Si(100) 2×1 with both atoms of every dimer bearing one Cl, etch step (*Si)2(*SiCl)SiCl + Cl(g) → (*Si)(*SiCl)SiCl2 + *Si• (Cl• breaking the Si-Si back bond), simulation cell with a 1.18 nm² cross-section parallel to the surface | r²SCAN+rVV10 (remark: its electronic state is in doubt; other bonds change too; without the halogen atom's spin-orbit coupling) | ΔE_ZPE for the reaction, from isolated reactants to product: 0.02 eV
reaction of WOCl4 with SiHCl3 to form WO(SiCl3)Cl3 and HCl in the gas phase | ωB97X-D3(BJ) | W–Cl bond distance (reacting bond, first reactant): 2.28 Å | MBO of the reacting W–Cl bond in reactant 1: 1.10 | Hirshfeld charge of W in the first reactant: 0.69 e | length of the reacting H–Si bond in the second reactant: 1.47 Å | Mayer bond order of the reacting H-Si bond in the second reactant: 0.94
first intermediate in the aqueous cleavage of the Ga-N bond of Ga(OH)2(H2O)-NHGa(OH)2(H2O) (a cluster model of GaN) by HF2⁻ with NH4⁺, 3 further explicit waters, etchant at 1 mol/L, its parts already together, a path on which the metal first binds the new group; at this point: with the bond whole and a new group other than water on the metal | ωB97M-V/SMD//B3LYP-D4 | WBI of the Ga–N bond to the leaving group: 0.51 | charge of the central Ga in Knizia's intrinsic atomic orbital scheme: 1.38 e | q_IAO(leaving N): -0.96 e | Ga–F Wiberg index for the newly created bond: 0.56
yttrium-doped wurtzite AlN (8.33% of cation sites) with dopants filling consecutive basal planes in turn, fully relaxed Al44Y4N48 supercell | r²SCAN+rVV10 | stiffened longitudinal acoustic velocity along c: 10.13 km/s
gas-phase reaction AlH2(OtBu) → AlH + tBuOH | PBE0-D3(BJ) | magnitude of the imaginary vibrational frequency at the first-order saddle point: 1521 cm^-1 | d(Al-H) of the breaking bond in the transition state: 1.725 Å | d(Al-O) of the breaking bond in the transition state: 1.830 Å | interatomic distance between oxygen and hydrogen in the transition state, for the bond that forms: 1.307 Å
XeF2 on θ = 0.25 ML O (fcc hollows, 2×2) on Ir(111), not dissociated, surface concentration 0.98E14 cm-2 | r²SCAN+rVV10 (remark: not checked against measurements; at best metastable, as a reacted form is lower in r2SCAN+rVV10) | Ead (negative values indicate attraction to the surface): -0.47 eV
sapphire (Al2O3), Se at the O position, electrically neutral | r²SCAN | Se self-force constant along the softest principal axis: 13.5 eV/Å² | Se self-force constant in the principal direction of intermediate stiffness: 32.2 eV/Å² | largest eigenvalue of the on-site force-constant matrix of Se: 44.2 eV/Å²
gas-phase dissociative ionization e⁻ + Hf(EtCp)(NMe2)2 → Hf(EtCp)(NMe2) + NMe2⁺ + 2 e⁻ | PBE0-D3(BJ)//ωB97X-D3(BJ) (remark: not checked against measurements; a ground state's spin is unsure; the ion is taken intact, though it has a lower isomer) | thermochemical threshold at 0 K: 12.61 eV
low-density amorphous InGaZnO4 (5.53 g/cm³), O vacancy holding one H (charge 0; as H on metal; the missing O was bonded to 2 In and 1 Zn; nearest metals Zn at 1.9 Å, In at 2.2 Å, In at 2.2 Å, In at 3.2 Å and Zn at 3.2 Å) | r²SCAN (remark: not checked against measurements; a learned potential made the glass; it may ionize in a larger cell; this form is never the stable one in HSE06) | standard deviation σ of the entire In, Ga and H hyperfine pattern in ESR: 882.0 mT | overall ESR hyperfine broadening from In, Ga and H nuclei (standard deviation σ, single dominant nucleus excluded): 20.3 mT | participation ratio (PR) of the spin density as a fraction of a roughly 170-atom cell: 0.023
F solutes at the asymmetric Σ75 52.2° (3 -4 0)/(2 -11 10) interface in fcc Cu, most stable arrangement found, 2.09 solute atoms per nm² | PBEsol + Landauer transport (remark: the same calculation in r2SCAN missed its lab check on pure metals' clean boundaries) | area-normalized resistance: 0.329 fΩ m² | mean electron reflection probability: 27.8 % | specific Landauer conductance (per unit area): 0.8442 ×10¹⁵ S/m²
low-density amorphous form of SiO2, one CH4 molecule | rev-vdW-DF2 on r²SCAN+rVV10 geometries (remark: not checked against measurements; the glass is a bond-switching model) | incorporation energy at the lowest-energy site (relative to the isolated gas species, negative if bound, median of 5 supercells): -0.28 eV
Si2Cl6 adsorbed on bare bixbyite In2O3(111), coverage 0.56 per nm², intact | r²SCAN+rVV10 (remark: at best metastable, as a reacted form is lower in r2SCAN+rVV10) | deformation energy of the surface: 0.03 eV | adsorbate contribution to the deformation energy: 0.15 eV | interaction energy of the deformed adsorbate and surface: -1.22 eV | nonlocal vdW term of the adsorption energy: -0.61 eV
Ruddlesden-Popper phase Ba3Ti2O7, (001) film at 0% biaxial strain, space group Fmm2, the ideal Ruddlesden-Popper cell's axes a ≤ b, single domain at 0 K and fixed strain | LDA (remark: the same calculation in r2SCAN+rVV10 missed its lab check; functionals disagree on how polar it is; the cell is polar, so this may be a frozen ferroelectric's response) | mean static dielectric constant ε0: 179 | out-of-plane ε(0): 27.4 | εs along a: 255 | static κ along the b axis: 255 | static permittivity εc: 27.4
gaseous GeClBr3, name: tribromochlorogermane | ωB97X-D3(BJ) | r(Ge-Cl): 2.116 Å | Ge–Br distance (center to ligand): 2.260 Å | ∠Br–Ge–Br: 110 deg | Br–Ge–Cl angle: 109 deg
the aqueous cleavage of the Ge-H bond of GeH(SiH3)2-H (a cluster model of SiGe) by HF2⁻, 3 further explicit waters, etchant at 1 mol/L, direct path with no adduct | DLPNO-CCSD(T)/CBS//B3LYP-D4 plus ωB97M-V/SMD solvation (remark: this method missed its lab check) | reactant-complex free energy at 25 °C, referenced to the free reactants: 29.0 kJ mol⁻¹ | Gibbs energy of the transition state relative to the separated reactants (2 Ge-F bonds form, Ge-H breaks and H transfer, 25 °C): 153.6 kJ/mol | ΔG(separated reactants → product complex) at 25 °C: 36.5 kJ mol⁻¹
m-HfO2, Rh in an interstitial position, total magnetization (μB): 1 for q = 0, 0 for q = -1 | r²SCAN (remark: one charge is never the lowest (negative U); one vibration describes it poorly; the host also self-traps holes; such barriers missed their lab check, and real ones can be far lower) | Marcus activation energy for hole capture by the defect in charge state -1: 0.55 eV
a-In–Ga–Zn–O with cation ratio In:Ga:Zn = 2:1:3, O atom (bonded to 1 Ga and 3 Zn at 1.83 to 2.19 Å), melt-quench model no. 1, without defects | LAK on r²SCAN geometries (remark: such values missed their lab check; a learned potential made the glass) | ¹⁷O quadrupolar coupling constant C_Q: -4.32 MHz
gas-phase dissociative ionization e⁻ + NEt → CH3CHN⁺ (rearranged) + H + 2 e⁻, parent molecule: ethylnitrene | r²SCAN-D4//ωB97X-D3(BJ) (remark: not checked against measurements) | thermochemical threshold at 0 K: 7.93 eV
1st intermediate of aq. Ge-O cleavage by H3PO4 (GeF3-OGe(OH)3, cluster model for GeO2), 3 further explicit waters, etchant at 1 mol/L, associative path; at this point: adduct | B3LYP-D4/C-PCM | germanium–oxygen separation along the bond to the leaving group: 1.775 Å
splitting of surface-bound AlH2(N(CH3)3) into surface-bound AlH2 and N(CH3)3 fragments on the (111) face of rhodium | harmonic transition-state theory on r²SCAN+rVV10//rev-vdW-DF2 (remark: the same calculation in rev-vdW-DF2 missed its lab check on barriers; the slab's lower magnetic state isn't used) | 200 °C forward rate constant, log10(k/s⁻¹): -0.5 | 300 °C forward rate constant, log10(k/s⁻¹): 2.0 | 400 °C forward rate constant, log10(k/s⁻¹): 3.7
bulk Ga2O3 (space group C2/m), etch reaction 1/2 Ga2O3(s) + 3 HCl(g) + NH3(g) → GaCl3(NH3)(g) + 1.5 H2O(g) | HSE06-D3(BJ)//r²SCAN+rVV10 (remark: only r2SCAN+rVV10 has a lab check's verdict) | overall reaction energy per removed atom: -1.51 eV
gaseous InMe(iBu), name: isobutyl(methyl)indium | B2GP-PLYP-D3(BJ)//ωB97X-D3(BJ) (remark: not checked against measurements) | vertical ionization energy: 6.46 eV | adiabatic ionisation energy: 5.51 eV | electron affinity at the fixed neutral geometry: 0.74 eV | EA (adiabatic): 1.30 eV | vertical detachment energy of the anion: 1.54 eV
gaseous SiCpMe3, name: (cyclopentadienyl)trimethylsilane | ωB97M-V//ωB97X-D3(BJ) (remark: not checked against measurements) | vertical ionization energy: 8.12 eV | adiabatic ionisation energy: 7.73 eV
MeSH adsorbed on W(110), with half a layer of O in threefold hollows (2×1), coverage 0.88 per nm², reacted: split into CH3S (on W) and H (on W), 1 S-H bond opened | vdW-DF2 (remark: not checked against measurements; other products may be lower) | reactive adsorption energy from the gas (negative if exothermic): -1.47 eV